Computed values

compound; symmetry; system; functional; remark; result
ZrHfC; C2/m, monoclinic; partner: sapphire(0001), face: (1 0 0); a learned potential, on a structure that it relaxed and DFT didn't; -; MLIP work of adhesion to sapphire(0001) (MLIP-relaxed, not DFT-relaxed) 1.15 J m⁻²
film of cubic titanium nitride (100) on cubic cesium chloride (100), coincidence cell 2; -; -; r2SCAN+rVV10 with HSE06 band edges; this method failed a lab check: a barrier's change between two metals on one substrate; "n-SBH 1.16 eV; p-SBH 5.43 eV"
Pm-3m TiRu(100) on Fm-3m KCl(100); -; -; r2SCAN+rVV10; this method failed a lab check: work of separation; work of separation per unit area 0.593 J m⁻²
cubic LaPd3 (110) deposited on hexagonal niobium diboride (10-11); -; -; r2SCAN+rVV10; -; "work of separation per unit area 2.96 J m⁻²; minimum interfacial distance 2.10 Å; work function of LaPd3 minus that of NbB2 -0.267 eV"
ordered Ga0.75Al0.25P; I-42m, tetragonal; partner: Mg(0001), face: (1 0 2); r2SCAN; -; "work of adhesion W_ad on Mg(0001) (r2SCAN) 0.90 J m⁻²; r2SCAN wetting ratio with Mg(0001) 0.74; γ_int with Mg(0001) (r2SCAN) 0.66 J m⁻²"
cobalt (0001) on top of rutile-type titanium dioxide (101); -; -; r2SCAN+rVV10; -; interface spacing 1.62 Å
monoclinic Ni3Sn4 (20-1) deposited on orthorhombic ZrPtGe (001), coincidence cell 2; -; -; r2SCAN+rVV10; -; "work of separation per unit area 2.61 J m⁻²; minimum interfacial distance 2.36 Å; work function of Ni3Sn4 minus that of ZrPtGe -0.103 eV"
hexagonal molybdenum phosphide (0001) deposited on hexagonal molybdenum disulfide (0001); -; -; r2SCAN+rVV10; -; "minimum interfacial distance 2.42 Å; interfacial dipole -0.610 eV"